Simulation summary

According to r2SCAN+D3(BJ), hexagonal Ga2SeS (No. 187) has a cell volume per atom of 23.0 Å³ per atom.
According to rVV10, monoclinic W4S2Te3Se3 (No. 6) has a cell volume per atom of 22.5 Å³ per atom.
According to GGA-PBEsol, hexagonal Pd5Ni (No. 189) has an elastic stiffness c13 of 148.9 GPa, an elastic stiffness c33 of 302.9 GPa, an elastic stiffness c44 of 37.59 GPa, a maximum site-projected spin moment of 0.975 μ_B, a polycrystalline Poisson's ratio ν (Hill average) of 0.376 and a polycrystalline longitudinal elastic wave velocity v_l of 4.861 km/s.
According to PBEsol+SOC, cubic Co2AgS4 (No. 227) has a calculated E_gap of 0.00 eV.
According to GGA-PBEsol, orthorhombic LaZn2GeP (No. 63) has a DOS within ~0.2 eV of E_F of 0.269 states/eV per atom.
According to HSE06 hybrid DFT, tetragonal BaRhRuSn2 (No. 129) (remark: doubtful: the k-mesh, or the interpolation on it, may be too coarse) has a DOS within ~0.2 eV of E_F of 0.501 states/eV per atom.
At the r2SCAN meta-GGA level, trigonal Cd5SnS5Se (No. 156) (remark: doubtful: it includes the strain energy of another functional's geometry) shows a ΔE_f of -0.66 eV atom⁻¹.
According to DFT-LDA, monoclinic RuPd2NiSi4 (No. 6) has a DOS within ~0.4 eV of E_F of 0.278 states/eV per atom.
According to HSE06 hybrid DFT, Ti4CoNiAl5 (Pm) has a calculated E_gap of 0.00 eV.
According to SG4, monoclinic molybdenum oxydibromide (No. 12) (+2.4% biaxial strain in the (100) plane) has a DOS within ~0.2 eV of E_F of 0.418 states/eV per atom.
According to MS-B86bl, orthorhombic ruthenium monosilicide (No. 59) has a cell volume per atom of 13.2 Å³ per atom.
According to HSEsol, Rb2SrSn2S4 (C2/m) has a calculated min. direct gap of 1.414 eV.
According to vdW-DF-cx, tetragonal LiBa2PtO6 (No. 123) has a calculated E_gap of 0.00 eV.
According to r2SCAN meta-GGA, monoclinic Mg2CdGeO4 (No. 8) has a ΔE_f of -1.78 eV atom⁻¹.
According to MACE-MPA-0 (machine-learned potential), Ca3TaO6 (C2/m) (+3% biaxial strain in the (100) plane) has a cell volume per atom of 14.5 Å³ per atom.
At the SevenNet-0 (machine-learned potential) level, Ru2CoNiSi4 (Cmmm) shows a ΔE_f of -0.48 eV atom⁻¹.
According to r2SCAN meta-GGA, rhombohedral RuZrTaN2 (No. 160) has a ΔE_f of -0.87 eV atom⁻¹.
At the PET-OMAD-S (machine-learned potential) level, Mg2Sc2Pt3 (R-3m) (+1.5% biaxial strain in the (0001) plane) shows a ΔE vs. the undeformed cell of 4.965 meV atom⁻¹ and an average in-plane stress (σ_xx + σ_yy)/2 (tensile > 0) of 2.861 GPa.
According to GGA-PBEsol, tetragonal Li2CdGeTe4 (No. 121) has an electron band mass of 0.21 m_0.
At the PBEsol+D3 level, carbon dioxide phase III (+2.25% biaxial strain in the (010) plane) shows a ΔE vs. the undeformed cell of 0.800 meV atom⁻¹ and an average in-plane stress (σ_xx + σ_yy)/2 (tensile > 0) of 0.407 GPa.
At the TM level, tetragonal PrAuAl3 (No. 107) shows a cell volume per atom of 19.9 Å³ per atom.
At the SevenNet-l3i5 (machine-learned potential) level, rhombohedral SrGeF (No. 166) shows a bulk modulus B_0 of 43 GPa.
According to GGA-PBEsol, trigonal Cu4In3Sn3 (No. 156) has a ΔE_f of -0.02 eV atom⁻¹.
At the r2SCAN meta-GGA level, NbPt (P4/nmm) (on the lattice of NbCu) shows a DOS within ~0.2 eV of E_F of 0.574 states/eV per atom, a shear modulus (VRH average) of 85.78 GPa, an isotropic Young's modulus in the Voigt–Reuss–Hill (VRH) scheme of 238.0 GPa, an elastic stiffness c11 of 405.0 GPa, an elastic stiffness c12 of 377.9 GPa and an elastic stiffness c13 of 261.0 GPa.